HISS gives the (10-10) surface of Sc3Pt2Sn3 (P-62m) (19.3 Å film) (remark: doubtful: it includes the strain energy of another functional's geometry) a surface energy per unit area of 1.52 J m-2. PET-OMAD-S (machine-learned potential) predicts that the (100) surface of Zn3SSeTe (Imm2) (4.0 Å film) has a surface energy per unit area of 0.31 J m-2. r2SCAN+SOC predicts that the (1 0 0) surface of Nb5In2 (C2/m) (9.9 Å film) has a surface energy per unit area of 2.00 J m-2. HSEsol predicts that the (0 0 1) surface of TiGa2 (I41/amd) (12.1 Å film) (remark: doubtful: it includes the strain energy of another functional's geometry) has a surface energy per unit area of 1.56 J m-2. PET-MAD-S 1.6 (machine-learned potential) gives the (0 1 0) surface of Pt3Pd2Ga (C2/m) (8.4 Å film) a surface energy per unit area of 1.86 J m-2. r2SCAN+rVV10 predicts that the (0 0 1) surface of TaCo2B4 (Immm) (6.2 Å film) has a surface energy per unit area of 3.13 J m-2. rigid-ion Morse (force field) gives the (1 0 1) surface of Zn2SiO4 (zinc silicate) (I-42m) (12.1 Å film) a surface energy per unit area of 0.94 J m-2. DFT (PBEsol) gives the (10-10) surface of δ-Pd2Al3 (P-3m1) (14.6 Å film) a surface energy per unit area of 2.00 J m-2. DFT (PBEsol) gives the (11-20) surface of IrCo2Ag (R-3m) (6.6 Å film) a surface energy per unit area of 2.17 J m-2. r2SCAN meta-GGA predicts that the (11-20) surface of SnGe4S2Se3 (R3m) (5.9 Å film) (remark: doubtful: it includes the strain energy of another functional's geometry) has a surface energy per unit area of 0.30 J m-2. DFT (PBEsol) predicts that the (100) surface of CdHg4Se4Te (I-4m2) (4.4 Å film) has a surface energy per unit area of 0.18 J m-2. MACE-MPA-0 (machine-learned potential) predicts that the (110) surface of Mn2GaGe (I4mm) (3.8 Å film) has a surface energy per unit area of 1.33 J m-2.